DFT results

[HSE] Y2GaAlN4 (C2/m), on the lattice of Y2ScAlN4: theoretical band-gap energy = 2.2 eV
[rev-vdW-DF2] orthorhombic BrClSn (Cmmm): theoretical band-gap energy = 1.8 eV